Simulation summary

r²SCAN-D4/SMD//B3LYP-D4 with no outer waters and a literature proton hydration energy gives the conversion of aqueous [Hf(H3SiO4)(OH)(H2O)5]²⁺ to [Hf(H3SiO4)(OH)2(H2O)3]⁺ and H⁺ accompanied by loss of one H2O (ligand, in any protonation state: silicate) (remark: the same calculation in ωB97M-V/SMD missed its lab check; the method's mean absolute error on like measurements is 4.0 log units) a pKa at 25 °C of -2.4.
r²SCAN-D4/SMD//B3LYP-D4 with 12 explicit outer waters gives the aqueous equilibrium [Sc(C3H2O4)(H2O)4]⁺ + H2O ⇌ [Sc(C3H2O4)(OH)(H2O)4] + H⁺ (ligand, in any protonation state: malonate) (remark: the same calculation in ωB97M-V/SMD missed its lab check; the method's mean absolute error on like measurements is 2.6 log units) a pKa at 25 °C of 5.8.